Computed values

- AgAsO3 [C2/m, no. 12]: HISS+SOC calculated electronic band gap 3.0 eV
- Ga3AsSb2 [Imm2]: r2SCAN lowest ω_opt(Γ) (< 0 if imaginary) 60.41 1/cm, mean phonon thermal conductivity κph at a temperature of 300 K 22.14 W/(m·K), orientation-averaged phonon thermal conductivity at 300 K for isotopically pure material 22.58 W/(m·K)